First-principles data

compound, space group, theory, result
MoTiB, "Cmcm, No. 63", r2SCAN, "unscreened plasma frequency 5.06 eV; r.m.s. Fermi speed 5.03 ×10⁵ m/s; ρλ 9.98 ×10⁻¹⁶ Ω m²; ωp,min 3.07 eV; maximum plasma frequency 6.18 eV; ρ0λ along the best axis 6.81 ×10⁻¹⁶ Ω m²"
BaNi8P4, I4/m, r2SCAN, "unscreened plasma frequency 2.85 eV; r.m.s. Fermi speed 2.67 ×10⁵ m/s; ρλ 18.1 ×10⁻¹⁶ Ω m²; ωp,min 2.80 eV; maximum plasma frequency 2.95 eV; ρ0λ along the best axis 17.3 ×10⁻¹⁶ Ω m²"
Ga₄Nb₂Ca, "I4/mmm, No. 139", r2SCAN, "unscreened plasma frequency 4.07 eV; r.m.s. Fermi speed 4.24 ×10⁵ m/s; ρλ 15.0 ×10⁻¹⁶ Ω m²; ωp,min 3.74 eV; maximum plasma frequency 4.66 eV; ρ0λ along the best axis 11.2 ×10⁻¹⁶ Ω m²"
CuCrTiS4, Ima2, r2SCAN, "unscreened plasma frequency 0.30 eV; r.m.s. Fermi speed 1.81 ×10⁵ m/s; ωp,min 0.20 eV; maximum plasma frequency 0.39 eV; ρ0λ along the best axis 648 ×10⁻¹⁶ Ω m²"
PtBaAs₂, "Cm, No. 8", r2SCAN+rVV10, "unscreened plasma frequency 0.98 eV; r.m.s. Fermi speed 3.10 ×10⁵ m/s; ρλ 169 ×10⁻¹⁶ Ω m²; ωp,min 0.63 eV; maximum plasma frequency 1.18 eV; ρ0λ along the best axis 119 ×10⁻¹⁶ Ω m²"
Zn₂Mg₁₅La₂, "R3̄m, No. 166", r2SCAN, "unscreened plasma frequency 3.00 eV; r.m.s. Fermi speed 4.51 ×10⁵ m/s; ρλ 26.8 ×10⁻¹⁶ Ω m²; ωp,min 2.92 eV; maximum plasma frequency 3.16 eV; ρ0λ along the best axis 23.9 ×10⁻¹⁶ Ω m²"
CuZn2SnSe4, I-42m, r2SCAN+rVV10, "unscreened plasma frequency 2.09 eV; r.m.s. Fermi speed 3.32 ×10⁵ m/s; ρλ 38.9 ×10⁻¹⁶ Ω m²; ωp,min 1.08 eV; maximum plasma frequency 2.44 eV; ρ0λ along the best axis 28.8 ×10⁻¹⁶ Ω m²"
CaLa3Zn3, Cmmm, r2SCAN, "unscreened plasma frequency 2.14 eV; r.m.s. Fermi speed 2.62 ×10⁵ m/s; ρλ 30.5 ×10⁻¹⁶ Ω m²; ωp,min 1.73 eV; maximum plasma frequency 2.55 eV; ρ0λ along the best axis 22.5 ×10⁻¹⁶ Ω m²"
Au₄Sr₂GeSi₃, "P4̄m2, No. 115", r2SCAN, "unscreened plasma frequency 5.03 eV; r.m.s. Fermi speed 7.44 ×10⁵ m/s; ρλ 15.2 ×10⁻¹⁶ Ω m²; ωp,min 4.09 eV; maximum plasma frequency 5.43 eV; ρ0λ along the best axis 12.9 ×10⁻¹⁶ Ω m²"
CaAu4Ga2Sn, R-3m, r2SCAN, "unscreened plasma frequency 5.70 eV; r.m.s. Fermi speed 9.71 ×10⁵ m/s; ρλ 15.4 ×10⁻¹⁶ Ω m²; ωp,min 2.61 eV; maximum plasma frequency 6.73 eV; ρ0λ along the best axis 11.3 ×10⁻¹⁶ Ω m²"
PdNbZrHf, "P4mm, No. 99", r2SCAN, "unscreened plasma frequency 5.00 eV; r.m.s. Fermi speed 4.78 ×10⁵ m/s; ρλ 9.88 ×10⁻¹⁶ Ω m²; ωp,min 3.94 eV; maximum plasma frequency 5.46 eV; ρ0λ along the best axis 8.31 ×10⁻¹⁶ Ω m²"
Ca2Au3Ge, Pmm2, r2SCAN, "unscreened plasma frequency 4.94 eV; r.m.s. Fermi speed 7.85 ×10⁵ m/s; ρλ 16.6 ×10⁻¹⁶ Ω m²; ωp,min 4.61 eV; maximum plasma frequency 5.49 eV; ρ0λ along the best axis 14.3 ×10⁻¹⁶ Ω m²"
Sc₄CS, "C2/m, No. 12", r2SCAN, "unscreened plasma frequency 2.28 eV; r.m.s. Fermi speed 2.59 ×10⁵ m/s; ρλ 25.3 ×10⁻¹⁶ Ω m²; ωp,min 2.18 eV; maximum plasma frequency 2.36 eV; ρ0λ along the best axis 23.1 ×10⁻¹⁶ Ω m²"
BiMnSe2, R-3m, r2SCAN+rVV10, "unscreened plasma frequency 4.89 eV; r.m.s. Fermi speed 7.38 ×10⁵ m/s; ρλ 16.9 ×10⁻¹⁶ Ω m²; ωp,min 3.43 eV; maximum plasma frequency 5.47 eV; ρ0λ along the best axis 14.3 ×10⁻¹⁶ Ω m²"
ZnRh₃Y₄, "Pmmm, No. 47", r2SCAN, "unscreened plasma frequency 4.34 eV; r.m.s. Fermi speed 5.58 ×10⁵ m/s; ρλ 15.3 ×10⁻¹⁶ Ω m²; ωp,min 4.00 eV; maximum plasma frequency 4.92 eV; ρ0λ along the best axis 12.6 ×10⁻¹⁶ Ω m²"
Ni2Zr3B2N3, I4/mmm, r2SCAN, "unscreened plasma frequency 3.84 eV; r.m.s. Fermi speed 4.65 ×10⁵ m/s; ρλ 16.4 ×10⁻¹⁶ Ω m²; ωp,min 2.21 eV; maximum plasma frequency 4.44 eV; ρ0λ along the best axis 12.6 ×10⁻¹⁶ Ω m²"
Cu₃Pd₄, "R3̄m, No. 166", r2SCAN, "unscreened plasma frequency 4.66 eV; r.m.s. Fermi speed 3.95 ×10⁵ m/s; ρλ 11.7 ×10⁻¹⁶ Ω m²; ωp,min 4.13 eV; maximum plasma frequency 5.57 eV; ρ0λ along the best axis 9.46 ×10⁻¹⁶ Ω m²"
La2CrN3, Immm, r2SCAN, "unscreened plasma frequency 1.87 eV; r.m.s. Fermi speed 3.11 ×10⁵ m/s; ρλ 45.1 ×10⁻¹⁶ Ω m²; ωp,min 0.52 eV; maximum plasma frequency 3.16 eV; ρ0λ along the best axis 16.1 ×10⁻¹⁶ Ω m²"
four-layer hexagonal RuBaO₃, -, r2SCAN, "unscreened plasma frequency 1.86 eV; r.m.s. Fermi speed 2.26 ×10⁵ m/s; ρλ 34.2 ×10⁻¹⁶ Ω m²; ωp,min 0.95 eV; maximum plasma frequency 2.17 eV; ρ0λ along the best axis 26.0 ×10⁻¹⁶ Ω m²"
Pt₁₂TiMg₃, "P4/mmm, No. 123", r2SCAN, "unscreened plasma frequency 4.57 eV; r.m.s. Fermi speed 3.96 ×10⁵ m/s; ρλ 10.2 ×10⁻¹⁶ Ω m²; ωp,min 3.76 eV; maximum plasma frequency 4.93 eV; ρ0λ along the best axis 8.79 ×10⁻¹⁶ Ω m²"
Al₄GaAg₃Sr₂, "P4̄m2, No. 115", r2SCAN, "unscreened plasma frequency 5.13 eV; r.m.s. Fermi speed 7.19 ×10⁵ m/s; ρλ 13.8 ×10⁻¹⁶ Ω m²; ωp,min 3.91 eV; maximum plasma frequency 5.65 eV; ρ0λ along the best axis 11.3 ×10⁻¹⁶ Ω m²"
In₂Zr₂Mg, "P4/mbm, No. 127", r2SCAN, "unscreened plasma frequency 2.03 eV; r.m.s. Fermi speed 2.86 ×10⁵ m/s; ρλ 36.5 ×10⁻¹⁶ Ω m²; ωp,min 1.99 eV; maximum plasma frequency 2.10 eV; ρ0λ along the best axis 33.0 ×10⁻¹⁶ Ω m²"
FeLaC₂, "P4₁, No. 76", r2SCAN, "unscreened plasma frequency 0.26 eV; r.m.s. Fermi speed 1.29 ×10⁵ m/s; ρλ 987 ×10⁻¹⁶ Ω m²; ωp,min 0.23 eV; maximum plasma frequency 0.28 eV; ρ0λ along the best axis 917 ×10⁻¹⁶ Ω m²"
Ti6FeNi5, P2/m, r2SCAN, "unscreened plasma frequency 3.71 eV; r.m.s. Fermi speed 2.78 ×10⁵ m/s; ρλ 11.3 ×10⁻¹⁶ Ω m²; ωp,min 2.73 eV; maximum plasma frequency 4.30 eV; ρ0λ along the best axis 8.49 ×10⁻¹⁶ Ω m²"